First-principles data

Hf$_2$PS$_2$Cl, isolated sheet / GGA-PBEsol (remark: doubtful) / conduction band minimum below the vacuum level 5.2 eV
LiBC (11$\bar{2}$0) surface (P6$_3$/mmc), 8.2 Å thick film / GGA-PBEsol / conduction band minimum below the vacuum level 3.4 eV
alpha-NaAlO$_2$ (11$\bar{2}$0) surface, 4.3 Å thick film / GGA-PBEsol / conduction band minimum below the vacuum level 2.4 eV
SnGeBi$_3$SbSe$_8$, isolated sheet / LDA (remark: doubtful) / conduction band minimum below the vacuum level 5.6 eV
MoO$_3$-II, isolated sheet, N = 2 layers / rev-vdW-DF2 / conduction band minimum below the vacuum level 7.0 eV; vs measured: MoO3 (Pnma): electron affinity = 6.4 eV
ZrSe3 (P21/m), sheet, 2 layers / r²SCAN+rVV10 (remark: doubtful: the result may owe much to the strain of another method's geometry) / conduction band minimum below the vacuum level 5.3 eV
Te$_5$Se (100) surface (C2), 11.7 Å thick film / GGA-PBE / conduction band minimum below the vacuum level 4.6 eV
ordered GaSe$_{0.25}$S$_{0.75}$ (Cm), isolated sheet, 1 monolayer / r²SCAN+D3(BJ) (remark: doubtful) / conduction band minimum below the vacuum level 3.6 eV
Rb$_2$S$_3$ (100) surface (Cmc2$_1$), 3.7 Å thick film / GGA-PBE / conduction band minimum below the vacuum level 3.0 eV
Sn2S3Se (C2/m), sheet, 2 layers / PBEsol+D3(BJ) / conduction band minimum below the vacuum level 5.2 eV
ordered Ga$_{0.5}$Al$_{0.5}$N (100) surface (Pmn2$_1$), 4.8 Å thick film / GGA-PBE / conduction band minimum below the vacuum level 3.9 eV
BaScO$_2$I (100) surface (Cmcm), 9.1 Å thick film / r²SCAN+D3(BJ)-ATM / conduction band minimum below the vacuum level 3.9 eV
rutile-type MgH$_2$ (100) surface, 11.3 Å thick film / r²SCAN+D3(BJ) / conduction band minimum below the vacuum level 2.5 eV
β-Sn$_3$N$_4$ (0001) surface, 3.5 Å thick film / HSEsol / conduction band minimum below the vacuum level 4.8 eV
SnSi$_2$CGe$_2$ (010) surface (Cm), 7.4 Å thick film / PBE+D3(BJ) / conduction band minimum below the vacuum level 4.3 eV
1T-PtSSe, isolated sheet, N = 3 layers / LDA (remark: doubtful) / conduction band minimum below the vacuum level 5.8 eV
4H-ZnS (11$\bar{2}$0) surface, 3.8 Å thick film / PBE0 / conduction band minimum below the vacuum level 2.4 eV; vs measured: ZnS (cubic, F-43m): electron affinity = 3.9 eV (298 K)
α-CuInSe$_2$ (110) surface, 4.1 Å thick film / HSEsol / conduction band minimum below the vacuum level 3.8 eV; vs measured: CuInSe2 (chalcopyrite, I-42d): electron affinity = 4.6 eV (300 K)
BaSiN$_2$ (001) surface (Cmce), 7.7 Å thick film / HSE06@PBE / conduction band minimum below the vacuum level 1.1 eV
GeS$_2$, neutral antisite Ge on the S sublattice in a sheet, calculated in a cell of 36 atoms / GGA-PBE (remark: doubtful) / conduction band minimum below the vacuum level 4.4 eV
GaAlS$_3$ (010) surface (Cm), 7.2 Å thick film / PBE+D3(BJ) / conduction band minimum below the vacuum level 4.0 eV
Al4GeO8 (C2/m), (001) surface, 15.2 Å film / r²SCAN / conduction band minimum below the vacuum level 4.4 eV
ordered Hf$_{0.25}$Zr$_{0.75}$S$_{0.5}$SeTe$_{0.5}$, isolated sheet / r²SCAN+rVV10 / conduction band minimum below the vacuum level 5.0 eV
YInN$_2$ (001) surface (I4$_1$/amd), 4.6 Å thick film / LAK / conduction band minimum below the vacuum level 3.7 eV
low cristobalite (SiO$_2$), (100)-oriented surface, 10.2 Å thick film / HSE06@PBE / conduction band minimum below the vacuum level 4.3 eV; vs measured: SiO2 (phase not stated): electron affinity = 0.9 eV
rocksalt LiCl (001) surface, 5.1 Å thick film / PBE+D3(BJ) / conduction band minimum below the vacuum level 0.6 eV
CdMgCl4 (C2/m), sheet, 5 layers / LDA / conduction band minimum below the vacuum level 4.3 eV
Cd$_3$SSe$_2$ (100) surface (Imm2), 4.3 Å thick film / GGA-PBEsol / conduction band minimum below the vacuum level 3.7 eV
B$_2$NP (11$\bar{2}$0) surface (R3m), 8.7 Å thick film / GGA-PBE / conduction band minimum below the vacuum level 4.6 eV
GaSe, isolated sheet / r²SCAN / conduction band minimum below the vacuum level 3.5 eV
monoclinic GaAlO$_3$ (100) surface, 11.9 Å thick film / r²SCAN / conduction band minimum below the vacuum level 3.3 eV
cubic diamond (C), (111)-oriented surface, 10.3 Å layer with hydrogen surface passivation / HSE06@PBE / conduction band minimum below the vacuum level 0.7 eV